With r²SCAN, we obtain for Li8Fe3Pd9 (#123) an enthalpy of formation of -0.3 eV/atom.
With r²SCAN, we obtain for Cs2PtHg (#164) an enthalpy of formation of -0.3 eV/atom.
Calculations on Ra2BaUO6 (#14) with r²SCAN yield an enthalpy of formation of -3.2 eV/atom.
Calculations on gallium orthoarsenate (GaAsO4) (#12) with r2SCAN+U yield an enthalpy of formation of -1.6 eV/atom. Experimentally, GaAsO4 (P3121) has a formation enthalpy of -240.6 kcal/mol (298 K).
Calculations on MnNi4Al (#63) with GGA-PBE yield an enthalpy of formation of -0.3 eV/atom.
Calculations on tetragonal Mn2NiGa with r²SCAN yield an enthalpy of formation of -0.3 eV/atom.
Calculations on Ba3Tb8C4Cl14 (#147) with r2SCAN+rVV10 yield an enthalpy of formation of -2.1 eV/atom.
Calculations on CSCl6 (#2) with r2SCAN+D4 yield an enthalpy of formation of -0.2 eV/atom.